Q: What does r2SCAN give for MgCdZn2S4 (I-42m)?
A: The Mg c-axis RMS displacement at 298 K is 0.104 Å, the r.m.s. amplitude of thermal vibration of Mg transverse to the c-axis at T = 298 K is 0.109 Å, the Cd c-axis RMS displacement at 298 K is 0.114 Å, the r.m.s. amplitude of thermal vibration of Cd transverse to the c-axis at T = 298 K is 0.117 Å, the Zn c-axis RMS displacement at 298 K is 0.109 Å and the r.m.s. amplitude of thermal vibration of Zn transverse to the c-axis at T = 298 K is 0.109 Å.

Q: What does r2SCAN give for chenite (Pb₄Cu(SO₄)₂(OH)₆)?
A: The root-mean-square displacement of oxygen atoms along a at 298 K is 0.144 Å, the rms vibrational amplitude of O in the b direction at 298 K is 0.134 Å and the O c-axis RMS displacement at 298 K is 0.130 Å.

Task: estimate the r2SCAN result for Ti2Ni2InSb (I-42d).
Answer: Ti c-axis RMS displacement at 298 K 0.069 Å, r.m.s. amplitude of thermal vibration of Ti transverse to the c-axis at T = 298 K 0.069 Å, Ni c-axis RMS displacement at 298 K 0.068 Å, r.m.s. amplitude of thermal vibration of Ni transverse to the c-axis at T = 298 K 0.068 Å, In c-axis RMS displacement at 298 K 0.069 Å and r.m.s. amplitude of thermal vibration of In transverse to the c-axis at T = 298 K 0.069 Å

Task: estimate the r2SCAN+U result for SrCrP₂O₇ (P2₁/c).
Answer: root-mean-square displacement of strontium atoms along a at 298 K 0.084 Å, rms vibrational amplitude of Sr in the b direction at 298 K 0.093 Å, Sr c-axis RMS displacement at 298 K 0.090 Å, root-mean-square displacement of chromium atoms along a at 298 K 0.088 Å, rms vibrational amplitude of Cr in the b direction at 298 K 0.075 Å and Cr c-axis RMS displacement at 298 K 0.076 Å

Task: estimate the r2SCAN+rVV10 result for tantalum disulfide (TaS₂) (R3̄m).
Answer: Ta c-axis RMS displacement at 298 K 0.090 Å, r.m.s. amplitude of thermal vibration of Ta transverse to the c-axis at T = 298 K 0.070 Å, S c-axis RMS displacement at 298 K 0.084 Å and r.m.s. amplitude of thermal vibration of S transverse to the c-axis at T = 298 K 0.074 Å

Task: estimate the r2SCAN+rVV10 result for AgCuHgSnTe4 (I-4).
Answer: Ag c-axis RMS displacement at 298 K 0.195 Å, r.m.s. amplitude of thermal vibration of Ag transverse to the c-axis at T = 298 K 0.167 Å, Cu c-axis RMS displacement at 298 K 0.153 Å, r.m.s. amplitude of thermal vibration of Cu transverse to the c-axis at T = 298 K 0.150 Å, Hg c-axis RMS displacement at 298 K 0.172 Å and r.m.s. amplitude of thermal vibration of Hg transverse to the c-axis at T = 298 K 0.173 Å

Task: estimate the r2SCAN result for cadmium beryllium selenide (CdBeSe₂) (Pna2₁).
Answer: root-mean-square displacement of selenium atoms along a at 298 K 0.098 Å, rms vibrational amplitude of Se in the b direction at 298 K 0.094 Å and Se c-axis RMS displacement at 298 K 0.093 Å

Task: estimate the r2SCAN result for K₂IrCl₅·H₂O (Pnma).
Answer: root-mean-square displacement of chlorine atoms along a at 298 K 0.171 Å, rms vibrational amplitude of Cl in the b direction at 298 K 0.161 Å and Cl c-axis RMS displacement at 298 K 0.160 Å

Task: estimate the r2SCAN+rVV10 result for copper molybdenum selenide (Cu₂MoSe₄) (P4̄2m).
Answer: Cu c-axis RMS displacement at 298 K 0.149 Å, r.m.s. amplitude of thermal vibration of Cu transverse to the c-axis at T = 298 K 0.111 Å, Mo c-axis RMS displacement at 298 K 0.115 Å, r.m.s. amplitude of thermal vibration of Mo transverse to the c-axis at T = 298 K 0.084 Å, Se c-axis RMS displacement at 298 K 0.129 Å and r.m.s. amplitude of thermal vibration of Se transverse to the c-axis at T = 298 K 0.113 Å

Q: What does r2SCAN+U+rVV10 give for Ni(H₂PO₄)₂·2H₂O (P2₁/c)?
A: The root-mean-square displacement of phosphorus atoms along a at 298 K is 0.091 Å, the rms vibrational amplitude of P in the b direction at 298 K is 0.085 Å, the P c-axis RMS displacement at 298 K is 0.077 Å, the root-mean-square displacement of oxygen atoms along a at 298 K is 0.116 Å, the rms vibrational amplitude of O in the b direction at 298 K is 0.117 Å and the O c-axis RMS displacement at 298 K is 0.107 Å.

Q: What does r2SCAN give for olivine-type NaSmGeO₄?
A: The root-mean-square displacement of sodium atoms along a at 298 K is 0.120 Å, the rms vibrational amplitude of Na in the b direction at 298 K is 0.110 Å, the Na c-axis RMS displacement at 298 K is 0.106 Å, the root-mean-square displacement of samarium atoms along a at 298 K is 0.071 Å, the rms vibrational amplitude of Sm in the b direction at 298 K is 0.072 Å and the Sm c-axis RMS displacement at 298 K is 0.077 Å.

Task: estimate the r2SCAN result for intermetallic Rb₂In₃ (I4/mmm).
Answer: Rb c-axis RMS displacement at 298 K 0.196 Å, r.m.s. amplitude of thermal vibration of Rb transverse to the c-axis at T = 298 K 0.223 Å, In c-axis RMS displacement at 298 K 0.234 Å and r.m.s. amplitude of thermal vibration of In transverse to the c-axis at T = 298 K 0.150 Å

Task: estimate the r2SCAN result for Co3Pt5 (Cmmm).
Answer: root-mean-square displacement of cobalt atoms along a at 298 K 0.066 Å, rms vibrational amplitude of Co in the b direction at 298 K 0.078 Å, Co c-axis RMS displacement at 298 K 0.076 Å, root-mean-square displacement of platinum atoms along a at 298 K 0.066 Å, rms vibrational amplitude of Pt in the b direction at 298 K 0.059 Å and Pt c-axis RMS displacement at 298 K 0.060 Å

Task: estimate the r2SCAN result for famatinite (Cu₃SbS₄).
Answer: Cu c-axis RMS displacement at 298 K 0.125 Å, r.m.s. amplitude of thermal vibration of Cu transverse to the c-axis at T = 298 K 0.124 Å, Sb c-axis RMS displacement at 298 K 0.089 Å, r.m.s. amplitude of thermal vibration of Sb transverse to the c-axis at T = 298 K 0.091 Å, S c-axis RMS displacement at 298 K 0.099 Å and r.m.s. amplitude of thermal vibration of S transverse to the c-axis at T = 298 K 0.100 Å

Task: estimate the r2SCAN+U result for MnTi4(PO4)6 (R-3).
Answer: O c-axis RMS displacement at 298 K 0.104 Å and r.m.s. amplitude of thermal vibration of O transverse to the c-axis at T = 298 K 0.104 Å

Task: estimate the r2SCAN result for Rb₂Hf₃OF₁₂ (R3̄m).
Answer: F c-axis RMS displacement at 298 K 0.107 Å and r.m.s. amplitude of thermal vibration of F transverse to the c-axis at T = 298 K 0.103 Å

Q: What does r2SCAN give for lithium zinc germanate (Li₂ZnGeO₄) (Pc)?
A: The root-mean-square displacement of germanium atoms along a at 298 K is 0.073 Å, the rms vibrational amplitude of Ge in the b direction at 298 K is 0.068 Å, the Ge c-axis RMS displacement at 298 K is 0.073 Å, the root-mean-square displacement of oxygen atoms along a at 298 K is 0.086 Å, the rms vibrational amplitude of O in the b direction at 298 K is 0.083 Å and the O c-axis RMS displacement at 298 K is 0.086 Å.

Q: What does r2SCAN give for Ca2MgPd2 (Immm)?
A: The root-mean-square displacement of calcium atoms along a at 298 K is 0.112 Å, the rms vibrational amplitude of Ca in the b direction at 298 K is 0.106 Å, the Ca c-axis RMS displacement at 298 K is 0.101 Å, the root-mean-square displacement of magnesium atoms along a at 298 K is 0.101 Å, the rms vibrational amplitude of Mg in the b direction at 298 K is 0.102 Å and the Mg c-axis RMS displacement at 298 K is 0.122 Å.

Q: What does r2SCAN give for magnesium gallium antimonide (MgGaSb) (Pnma)?
A: The root-mean-square displacement of antimony atoms along a at 298 K is 0.116 Å, the rms vibrational amplitude of Sb in the b direction at 298 K is 0.129 Å and the Sb c-axis RMS displacement at 298 K is 0.144 Å.

Task: estimate the r2SCAN result for silver scandium gallium sulfide (Ag₂ScGaS₄) (I4̄).
Answer: S c-axis RMS displacement at 298 K 0.140 Å and r.m.s. amplitude of thermal vibration of S transverse to the c-axis at T = 298 K 0.131 Å

Task: estimate the r2SCAN+U result for copper cobalt chromium oxide (Cu₂CoCrO₄) (P3̄m1).
Answer: Cu c-axis RMS displacement at 298 K 0.056 Å, r.m.s. amplitude of thermal vibration of Cu transverse to the c-axis at T = 298 K 0.106 Å, Co c-axis RMS displacement at 298 K 0.053 Å, r.m.s. amplitude of thermal vibration of Co transverse to the c-axis at T = 298 K 0.052 Å, Cr c-axis RMS displacement at 298 K 0.059 Å and r.m.s. amplitude of thermal vibration of Cr transverse to the c-axis at T = 298 K 0.056 Å

Task: estimate the r2SCAN+U result for Ba₇Cr(BO₃)₆ (P1̄).
Answer: root-mean-square displacement of boron atoms along a at 298 K 0.090 Å, rms vibrational amplitude of B in the b direction at 298 K 0.090 Å, B c-axis RMS displacement at 298 K 0.090 Å, root-mean-square displacement of oxygen atoms along a at 298 K 0.108 Å, rms vibrational amplitude of O in the b direction at 298 K 0.108 Å and O c-axis RMS displacement at 298 K 0.107 Å

Task: estimate the r2SCAN result for InIrO4 (P21/c).
Answer: root-mean-square displacement of oxygen atoms along a at 298 K 0.076 Å, rms vibrational amplitude of O in the b direction at 298 K 0.079 Å and O c-axis RMS displacement at 298 K 0.073 Å

Q: What does r2SCAN give for TiMo2AlC2 (P63/mmc)?
A: The Ti c-axis RMS displacement at 298 K is 0.057 Å, the r.m.s. amplitude of thermal vibration of Ti transverse to the c-axis at T = 298 K is 0.049 Å, the Mo c-axis RMS displacement at 298 K is 0.050 Å, the r.m.s. amplitude of thermal vibration of Mo transverse to the c-axis at T = 298 K is 0.053 Å, the Al c-axis RMS displacement at 298 K is 0.060 Å and the r.m.s. amplitude of thermal vibration of Al transverse to the c-axis at T = 298 K is 0.085 Å.

Q: What does r2SCAN give for calcium magnesium oxide (CaMg₃O₄) (Pmmm)?
A: The root-mean-square displacement of oxygen atoms along a at 298 K is 0.073 Å, the rms vibrational amplitude of O in the b direction at 298 K is 0.075 Å and the O c-axis RMS displacement at 298 K is 0.071 Å.

Task: estimate the r2SCAN result for LiDyS2 (R-3m).
Answer: Li c-axis RMS displacement at 298 K 0.170 Å, r.m.s. amplitude of thermal vibration of Li transverse to the c-axis at T = 298 K 0.206 Å, Dy c-axis RMS displacement at 298 K 0.103 Å, r.m.s. amplitude of thermal vibration of Dy transverse to the c-axis at T = 298 K 0.079 Å, S c-axis RMS displacement at 298 K 0.092 Å and r.m.s. amplitude of thermal vibration of S transverse to the c-axis at T = 298 K 0.089 Å

Q: What does r2SCAN+rVV10 give for cadmium gallium tin arsenide (CdGa₂SnAs₄) (I4̄2m)?
A: The As c-axis RMS displacement at 298 K is 0.096 Å and the r.m.s. amplitude of thermal vibration of As transverse to the c-axis at T = 298 K is 0.096 Å.

Q: What does r2SCAN give for copper chromium hafnium selenide (Cu₂Cr₃HfSe₈) (R3̄m)?
A: The Se c-axis RMS displacement at 298 K is 0.089 Å and the r.m.s. amplitude of thermal vibration of Se transverse to the c-axis at T = 298 K is 0.088 Å.

Task: estimate the r2SCAN result for iron copper antimonide (FeCuSb) (P4/nmm).
Answer: Fe c-axis RMS displacement at 298 K 0.072 Å, r.m.s. amplitude of thermal vibration of Fe transverse to the c-axis at T = 298 K 0.090 Å, Cu c-axis RMS displacement at 298 K 0.096 Å, r.m.s. amplitude of thermal vibration of Cu transverse to the c-axis at T = 298 K 0.096 Å, Sb c-axis RMS displacement at 298 K 0.076 Å and r.m.s. amplitude of thermal vibration of Sb transverse to the c-axis at T = 298 K 0.082 Å

Task: estimate the r2SCAN result for beta-magnesium orthosilicate.
Answer: root-mean-square displacement of magnesium atoms along a at 298 K 0.064 Å, rms vibrational amplitude of Mg in the b direction at 298 K 0.063 Å, Mg c-axis RMS displacement at 298 K 0.069 Å, root-mean-square displacement of silicon atoms along a at 298 K 0.052 Å, rms vibrational amplitude of Si in the b direction at 298 K 0.052 Å and Si c-axis RMS displacement at 298 K 0.054 Å

Task: estimate the r2SCAN result for magnesium zinc fluoride (Mg₂ZnF₆) (Pnnm).
Answer: root-mean-square displacement of fluorine atoms along a at 298 K 0.103 Å, rms vibrational amplitude of F in the b direction at 298 K 0.090 Å and F c-axis RMS displacement at 298 K 0.096 Å

Task: estimate the r2SCAN+rVV10 result for Ag5In2Cl12 (C2/m).
Answer: root-mean-square displacement of silver atoms along a at 298 K 0.231 Å, rms vibrational amplitude of Ag in the b direction at 298 K 0.143 Å, Ag c-axis RMS displacement at 298 K 0.205 Å, root-mean-square displacement of indium atoms along a at 298 K 0.164 Å, rms vibrational amplitude of In in the b direction at 298 K 0.125 Å and In c-axis RMS displacement at 298 K 0.148 Å